Calculated properties

At the HSE06+D3 level, CuSnI3 (No. 148) shows a cell volume per atom of 34.2 Å³/atom.
According to r²SCAN, MnFeSi2N4 (No. 7) has a cell volume per atom of 10.5 Å³/atom.
According to GW (G₀W₀@r²SCAN), MgSc2O4 (No. 227) has a calculated band gap Eg of 6.81 eV.
At the r²SCAN+rVV10 level, CsMgHfF7 (No. 63) shows a crystal density of 5.25 g cm⁻³ and an E_coh of 5.43 eV/atom.
According to r²SCAN, Ba3Tl2P4 (No. 15) has a calculated band gap Eg of 0.90 eV.
According to r²SCAN, hexagonal lanthanum oxysulphide has a crystal density of 5.72 g cm⁻³, a formation energy ΔEcp relative to the most competing phases of -121 meV/atom and an E_coh of 6.75 eV/atom. Experiment gives it a density of 5.87 g/cm³ (293 K).
According to the study of a defect (r²SCAN, against HSE06's band edges), interstitial F in MgAs2O6 (P-31m) has a defect formation energy at mid-gap under the most favorable growth conditions of 4.68 eV and a mid-gap formation enthalpy ΔHf of the F interstitial (Δμ_F = 0 relative to the element) of 2.08 eV.
At the r²SCAN+rVV10 level, Ba2MgH6 (No. 164) shows a magnetic moment of 0.00 Bohr magnetons per atom.
At the HSE level, Be2GeO4 (No. 2) shows a calculated band gap Eg of 5.42 eV.
According to r²SCAN+rVV10, Li2ThI6 (P-31m) has a B0 of 21 GPa.
According to HSE, Mn2TiO5 (No. 15) has a calculated band gap Eg of 2.15 eV.
At the r²SCAN level, Ti2Au2C (No. 164) shows a modulus of rigidity (G) of 54 GPa and a Young's modulus (Y) of 146 GPa.
At the r²SCAN level, lithium hexaboride (LiB6) (No. 65) shows a crystal density of 2.30 g cm⁻³ and a formation energy ΔEcp relative to the most competing phases of -15 meV/atom.
According to r²SCAN, Sr2Ni2BN3 (P4/mmm) has a crystal density of 4.54 g cm⁻³, a formation energy ΔEcp relative to the most competing phases of 34 meV/atom, an E_coh of 5.00 eV/atom and a Fermi-level density of states of 0.20 per eV per atom.
At the r²SCAN+rVV10 level, the (0001) surface of In2SbSeS (P-3m1) shows an E_vac − E_VBM of 5.02 eV.
According to r²SCAN+rVV10, LiSr3AlSb2Se2 (P21/c) has a crystal density of 4.45 g cm⁻³, a formation energy ΔEcp relative to the most competing phases of -3 meV/atom and an E_coh of 3.97 eV/atom.
According to r²SCAN+D4, Ti2Nb4N3Cl5F (Pc) has a crystal density of 4.80 g cm⁻³, a formation energy ΔEcp relative to the most competing phases of 112 meV/atom and a Fermi-level density of states of 0.32 per eV per atom.
According to r²SCAN, La2MgSi2 (Cmmm) has a heat of formation of -0.65 eV/atom.
According to r²SCAN, Mn2Ti7N9 (No. 225) has a heat of formation of -1.62 eV/atom.
According to r²SCAN, the (101) facet of Sm2FeRh5B2 (No. 127) has an E_surf of 1.68 J/m^2.
At the r²SCAN+rVV10 level, Na2Sr4Zn5Si5 (R3m) shows an average surface energy γ_avg of the Wulff particle of 0.47 J/m^2, a largest {hkl} Wulff area fraction of 71 %, a flatness of the equilibrium crystal shape of 4.59, an equilibrium crystal shape (ECS) elongation of 1, a Wadell sphericity of the Wulff polyhedron of 0.63 and a nanoparticle formation energy (size 5 nm) of -0.279 eV/atom.
At the the study of doping limits (r²SCAN, against HSE06's band edges) level, indium β-alumina (InAl11O17) shows a p-type doping limit above the VBM of 1.67 eV.
At the r²SCAN level, CsMg6(BF4)F12 (C2/m) shows a B0 of 43 GPa.
According to HSE, La2BiInO7 (P4122) has a calculated band gap Eg of 1.84 eV.